Simulation summary

NiSb (10-10) [P63/mmc]/YCuO2 (10-10) [P63/mmc], coincidence cell 2 was studied in r2SCAN+rVV10 (remark: this method failed a lab check: work of separation), where its work of interfacial separation equals 0.527 J m⁻². LaPt2 (111) [Fd-3m]/WC (10-10) [P-6m2] was studied in r2SCAN+rVV10, where its work of interfacial separation equals 3.37 J m⁻², its shortest interatomic distance across the interface equals 2.06 Å and its ΔΦ (LaPt2 relative to WC) equals -2.05 eV. Within r2SCAN+rVV10, Fd-3m HfMo2(110) on Fm-3m TiN(100) is found to have a work of interfacial separation of 3.09 J m⁻², a shortest interatomic distance across the interface of 2.11 Å and a ΔΦ (HfMo2 relative to TiN) of 1.25 eV. Within r2SCAN+rVV10, a stack of two LiAlP2S6 monolayers (remark: this method failed a lab check: work of separation) is found to have an interlayer separation energy of 0.215 J m⁻². Within r2SCAN+rVV10 with HSE06 band edges, InSe (0001) [R3m] on top of CsGeI3 (11-20) [R3m] is found to have a valence band lineup (InSe measured from CsGeI3) of -0.400 eV and a conduction band lineup (InSe measured from CsGeI3) of -0.344 eV. Within r2SCAN with HSE06 band edges, the La/BP (001) contact (remark: this method failed a lab check: a barrier's change between two contacts on one III–V crystal; this method failed a lab check: a barrier's change between two nitrides or other such compounds on Si or Ge) is found to have a barrier height ΦBn of 0.831 eV and a barrier height ΦBp of 1.12 eV. Within r2SCAN+rVV10 with HSE06 band edges, AuBr (001) [P42/ncm] on top of SnO2 (110) [P42/mnm] is found to have a valence band lineup (AuBr measured from SnO2) of 2.85 eV and a conduction band lineup (AuBr measured from SnO2) of 2.50 eV. Within r2SCAN+rVV10, BN (100) [F-43m]/PdS2 (001) [Pbca] is found to have a work of interfacial separation of 0.995 J m⁻², a shortest interatomic distance across the interface of 1.84 Å and an interfacial dipole of -0.304 eV. P63/mmc MoSe2(0001) on R-3m MgB9N(0001) was studied in r2SCAN+rVV10, where its work of interfacial separation equals 0.490 J m⁻², its shortest interatomic distance across the interface equals 2.64 Å and its interfacial dipole equals 0.122 eV. the AlP0.1875As0.8125–Ga0.0625Al0.9375As heterointerface, strained to GaAs (001) was studied in HSE06 with spin–orbit coupling, where its conduction band lineup (Ga0.0625Al0.9375As measured from AlP0.1875As0.8125) equals 0.126 eV, its valence band lineup (AlP0.1875As0.8125 measured from Ga0.0625Al0.9375As) equals -0.117 eV, its computed energy gap of AlP0.1875As0.8125 equals 1.96 eV and its computed energy gap of Ga0.0625Al0.9375As equals 1.97 eV. skippenite (Bi2TeSe2) [R-3m] was studied in r2SCAN+D4, where its G-modulus equals 18 GPa and its E equals 45 GPa. ZrRh3 (100) [Pm-3m]/BaO (100) [Fm-3m] was studied in r2SCAN+rVV10 (remark: this method failed a lab check: work of separation), where its work of interfacial separation equals 2.12 J m⁻². TaSb2 (20-1) [C2/m]/Cu2CdSnTe4 (101) [I-42m] was studied in r2SCAN+rVV10 (remark: this method failed a lab check: work of separation), where its work of interfacial separation equals 0.776 J m⁻². Cs2ZrCl6 (111) [Fm-3m]/Li3P (0001) [P63/mmc] was studied in r2SCAN+rVV10, where its work of interfacial separation equals 0.321 J m⁻², its shortest interatomic distance across the interface equals 2.54 Å and its interfacial dipole equals 0.102 eV. F-43m TiCoSb(110) on Fd-3m Ge(110) was studied in r2SCAN+rVV10, where its work of interfacial separation equals 3.01 J m⁻², its shortest interatomic distance across the interface equals 2.31 Å and its interfacial dipole equals -0.272 eV. the Ge0.53125Si0.46875–Ge0.71875Si0.28125 heterointerface, strained to Ge (001) was studied in HSE06 with spin–orbit coupling, where its conduction band lineup (Ge0.71875Si0.28125 measured from Ge0.53125Si0.46875) equals 0.194 eV, its valence band lineup (Ge0.53125Si0.46875 measured from Ge0.71875Si0.28125) equals -0.101 eV, its computed energy gap of Ge0.53125Si0.46875 equals 0.681 eV and its computed energy gap of Ge0.71875Si0.28125 equals 0.774 eV. ScZrN2 [R-3m] (partner: Cu(111)) was studied in r2SCAN, where its W_adh with Cu(111) (DFT, r²SCAN) equals 1.41 J m⁻², its adhesion-to-cohesion ratio for contact with copper (111) at the r²SCAN level equals 0.45 and its specific interfacial energy in contact with copper (111) using the r2SCAN functional equals 1.68 J m⁻². MgAl2C2 (0001) [P-3m1]/CaSe (100) [Fm-3m] was studied in r2SCAN+rVV10, where its work of interfacial separation equals 0.631 J m⁻², its shortest interatomic distance across the interface equals 2.68 Å and its interfacial dipole equals 0.499 eV. Within r2SCAN+rVV10 with HSE06 band edges, F-43m ZnSe(110) on Pca21 Bi2MoO6(100) is found to have a valence band lineup (ZnSe measured from Bi2MoO6) of 2.36 eV and a conduction band lineup (ZnSe measured from Bi2MoO6) of 1.66 eV. Within r2SCAN+rVV10, Pm-3m BaZrO3(100) on Fm-3m PbS(100) is found to have a work of interfacial separation of 1.30 J m⁻², a shortest interatomic distance across the interface of 2.68 Å and an interfacial dipole of -0.285 eV. Pm-3m ScF3(100) on Pm-3m BaZrO3(100) was studied in r2SCAN+rVV10 with HSE06 band edges, where its valence band lineup (ScF3 measured from BaZrO3) equals -2.21 eV and its conduction band lineup (ScF3 measured from BaZrO3) equals 1.90 eV. HfFe2Si2 [Pbcm] was studied in r2SCAN, where its magnetic moment equals 0.00 Bohr magnetons per atom. Within r2SCAN+rVV10, CoAl (111) [Pm-3m]/MgAl2Se4 (0001) [R-3m] is found to have a shortest interatomic distance across the interface of 2.31 Å and an interfacial dipole of 0.728 eV. Within r2SCAN+rVV10, ThNi2 (10-10) [P6/mmm]/GdSb (100) [Fm-3m] is found to have a work of interfacial separation of 2.61 J m⁻², a shortest interatomic distance across the interface of 2.48 Å and a ΔΦ (ThNi2 relative to GdSb) of 0.577 eV.